Computed values

PET-MAD-S 1.6 (machine-learned potential) gives monoclinic Bi4PdRh in P2/m an average volume per atom of 25.6 Å3/atom.